We ran PBEsol, Reuss's bound at 300 K on alpha-TbB3O6 and found that its BR (300 K, PBEsol) is 108.8 GPa.
When Sc3TiCo4 (Im-3m) is calculated with PBEsol, Reuss's bound at 300 K, the BR (300 K, PBEsol) is 133.1 GPa.
When Mo6Ba4O19 (No. 197) is calculated with PBEsol, Reuss's bound at 300 K, the BR (300 K, PBEsol) is 112.2 GPa.